In the lab, Fe (Im-3m) shows an ordered moment of 2.18 μB (for Fe, spin moment, 3d plus 4s, neutron diffraction). We ran WC on bcc Fe (space group Im-3m, no. 229) and found that its density of electronic states g(E) within roughly 0.2 eV on either side of the Fermi level is 0.963 states/eV per atom, its ⟨vF⟩ is 4.025 10⁵ m/s, its electron spin polarization in an energy window around EF is 46.94 % and its max. atomic spin moment ms is 2.183 μB.

When a (11-20)-oriented surface of rhombohedral Ti4CN3 (space group R-3m, no. 166) (film 7.5 angstroms in thickness) is calculated with DFT (PBEsol), the density of electronic states g(E) within roughly 0.2 eV on either side of the Fermi level is 0.389 states/eV per atom.